Task: estimate the DFT (r2SCAN) result for Ti at the (11-21)[1-100] symmetric tilt grain boundary in hcp Ru (substituting for Ru, 2.39 solute atoms per nm²).
Answer: closest Ti-Ru approach 2.50 Å, net atomic charge of the Ti solute from Bader analysis 1.45 e and expansion normal to the boundary relative to the clean boundary 0.01 Å

Task: estimate the DFT (r2SCAN) result for a Zn atom (bonded to 5 O; to 6 O without the defect; 3.84 Å from the defect) at an O vacancy holding one H (charge +1; as H on metal; the missing O was bonded to 4 In; nearest metals In at 2.0 Å, In at 2.3 Å, In at 2.6 Å, In at 2.6 Å and In at 3.5 Å) in amorphous phase of In-Ga-Zn-O with 4:1:1 cation stoichiometry (remark: such values missed their lab check; a learned potential made the glass).
Answer: C_Q(⁶⁷Zn) 15.2 MHz and η$_Q$ 0.61

Q: What does transition-state theory on r²SCAN+rVV10 give for the reaction N-H* + Ti(NMe2)4 → N-Ti(NMe2)3* + HNMe2 (Ti(NMe2)4 = tetrakis(dimethylamido)titanium) at a full inhibitor layer of acetylacetone (enol) (bound by Hacac + NH2* → C5H7O2* + NH3; 3.4 per nm²) on amorphous Si$_3$N$_4$ surface with 4.3 NH$_2$ nm⁻² and 4.3 NH nm⁻² (cell footprint 1.16 nm², gas pressure set to 10 Pa) (remark: not checked against measurements; from a constrained structure, not a true saddle; its edge-sharing tetrahedra may be unusually reactive; one patch of a glass that a learned potential made; the slab has a lower form; with estimated vibrations)?
A: The log10(A / s⁻¹) for the reaction from the adsorbed state at 250 °C is 10.9 and the log10 of the forward rate constant from the adsorbed state (s⁻¹) at 250 °C is -55.3.

Task: estimate the DFT (r2SCAN) result for a Zn atom (bonded to 4 O; 2.94 Å from the defect) at an O vacancy holding one H (charge +1; as H on metal; the missing O was bonded to 1 In, 1 Ga and 1 Zn; nearest metals Ga at 2.0 Å, Zn at 2.0 Å, In at 2.5 Å, Zn at 3.2 Å and In at 3.4 Å) in amorphous InGaZnO4 (remark: such values missed their lab check; a learned potential made the glass; the sign means little, as η is near 1).
Answer: C_Q(⁶⁷Zn) -19.9 MHz and η$_Q$ 0.94

Task: estimate the HSE06 ΔSCF on r²SCAN+rVV10 geometries result for a C atom (in C2H6In; bonded to 3 H and In; one of 2 alike) of reacted InMe3 (split into C2H6In (on O) and CH3 (on Si)) on dehydrated amorphous SiO$_2$ surface exposing strained silicon atoms and bearing 1.4 free OH groups per square nanometer (adsorbed at an areal density of 0.69/nm²) (remark: its lab check passed, but had no case like this; one small patch, and a learned potential made the glass; the surface is metastable, as it has a lower form; other products may be lower).
Answer: C 1s binding energy (referenced to the vacuum level of the adsorbate-free surface, calibrated to one measured line) 289.73 eV

Q: What does transition-state theory on r²SCAN+rVV10 give for MoCl5 adsorbed on a full inhibitor layer of butyl(dimethylamino)dimethylsilane (bound by SiMe2(nBu)(NMe2) + H* → SiC6H15* + C2H7N; 2.7 per nm²) on amorphous Al$_2$O$_3$ with 7.2 OH/nm² (in-plane cell area 1.11 nm²) (remark: not checked against measurements; one patch of a glass that a learned potential made; the slab has a lower form; with estimated vibrations)?
A: The Arrhenius desorption activation energy of the intact molecule at 400 °C is 0.50 eV, the log10 of the pre-exponential factor for molecular desorption in s⁻¹ at 400 °C is 16.5, the log10 of the rate coefficient for molecular desorption in s⁻¹ at 250 °C is 11.7 and the log10 of the rate coefficient for molecular desorption in s⁻¹ at 400 °C is 12.8.

Task: estimate the PBE0-D3(BJ)//ωB97X-D3(BJ) result for the electron-induced heterolytic cleavage InCl$_2$(PH$_3$) → InCl(PH$_3$)⁺ + Cl⁻ in the gas phase (remark: not checked against measurements).
Answer: thermodynamic energy threshold E$_{thr}$ at 0 K 6.83 eV

Task: estimate the LAK result for La on Si's site in a stack of amorphous SiO2 between TaN(001) electrodes with 4.0 more O per nm² (3.7 Å from the electrode's outer plane at interface 1, in the amorphous SiO2, at a site bonded to 4 O, 8.0×10¹³ per cm²) (remark: one site in one model; includes another atom's leaving its site; only its sign was checked against measurements).
Answer: change in electron barrier height, ΔΦ$_B$,n (positive = higher EWF) -0.68 eV

Task: estimate the r²SCAN + T-matrix and Boltzmann transport result for a strontium atom occupying a gallium lattice site in zinc-blende gallium arsenide (space group F-43m, cubic) (off-centre Sr configuration, q = -1, n$_{def}$ = 1 × 10^20 cm^-3, phonon–electron scattering omitted) (remark: this method missed its lab check on dopants that give free carriers; the defect's scattering is probably a little low; rough, as an atom is too loosely held to be harmonic).
Answer: κ$_{ph}$ at T = 200 K 21.5 W/mK, κ$_{ph}$ at T = 400 K 13.5 W/mK and κ$_{ph}$ at T = 600 K 9.94 W/mK

Task: estimate the LC-ωPBE-D3(BJ)/SMD//B3LYP-D4 with no outer waters result for the aqueous conversion of [Hf(C3H6NO2)(OH)3(H2O)] (distorted octahedral, singlet, ligand bound by 1 amine N and 1 carboxyl O) to [Hf(C3H7NO2)(OH)4] (trigonal bipyramidal, singlet, ligand bound by 1 carboxyl O, protonated at amine N) (balanced by liquid water; ligand, in any protonation state: β-alaninate) (remark: not checked against measurements).
Answer: standard-state Gibbs free energy change (25 °C) 23.2 kJ mol⁻¹

Q: What does r²SCAN+rVV10 give for the reaction Si-H + NH3 → Si-NH2 + H2 of one molecule with one Si-H bond in amorphous hydrogenated silicon carbide (a-SiC:H) containing 42 at.% hydrogen (Si$_{40}$C$_{44}$H$_{60}$ model) (at one 1.49 Å bond picked as typical, with the attacked Si bonded to 2 H and 2 C, and the leaving H to 1 Si, with the molecule beside it, before it reacts) (remark: the glass is a bond-switching model)?
A: The net charge on the attacked Si by Bader partitioning is 2.69 e, the Bader charge of the leaving hydrogen is -0.68 e, the QTAIM charge of the molecule's N atom is -1.17 e and the Bader charge on the transferred H atom is 0.39 e.

Q: What does CCSD(T)//ωB97X-D3(BJ) give for dissociative electron ionisation of an isolated SiHClI$_2$ molecule into SiHClI⁺, atomic iodine and 2 outgoing electrons (remark: not checked against measurements)?
A: The thermodynamic energy threshold E$_{thr}$ at 0 K is 10.53 eV.

Q: What does DFT (r2SCAN) give for a defect pair of interstitial oxygen and a silicon atom occupying an indium lattice site in bixbyite indium(III) oxide (space group Ia-3, cubic) (most favourable atomic arrangement for each defect charge) (remark: not checked against measurements)?
A: The relaxation volume (charge state -1, electron reservoir at the VBM) is 5.4 Å³, the relaxation volume in charge state -1 with the Fermi level at the conduction band minimum is 0.0 Å³, the minimum dE_f/dε over defect orientations for biaxial tensile strain in the (001) plane, q = -1, E$_F$ at the VBM is -113 meV/%, the upper bound over defect orientations of the formation energy change per unit tensile biaxial strain in the (001) plane, charge -1, Fermi level at VBM is -2 meV/%, the dE_f/dε for uniaxial stress ∥ [110] (ε > 0 in tension, q = -1, E$_F$ = E$_{VBM}$, min. over orientations) is -136 meV/% and the max ∂E$_{form}$/∂ε for [110] uniaxial stress, tension positive, maximum taken over orientations, charge state q = -1, ε$_F$ = VBM is 79 meV/%.

Task: estimate the r²SCAN+rVV10 result for substitutional Mo on the S sublattice next to an adjacent V_S in the same S sublayer of unsupported monolayer 2H-MoS$_2$.
Answer: favoured charge state q for E$_F$ in the middle of the gap 0.00 e

Task: estimate the ωB97M-V//ωB97X-D3(BJ) result for the gas-phase fragmentation of Pd(OH) into atomic palladium and OH (remark: not checked against measurements).
Answer: energy required to break the bond at T = 0 K 2.18 eV

Task: estimate the rev-vdW-DF2//r²SCAN+rVV10 result for the ligand transfer O* + PCl3 → O-PCl2* + Cl*, which hands Cl to a top Hf atom (originally bonded to 6 O) on clean m-HfO$_2$(-111) (1.31 nm² slab cell) (remark: not checked against measurements; the ligand ends on another atom).
Answer: forward activation barrier starting from the adsorbed reactant 0.04 eV, energy of the TS referenced to the separated reactants -0.85 eV, barrier height for the reverse reaction 1.60 eV and highest overall barrier between any state and a later state on the energy profile 0.04 eV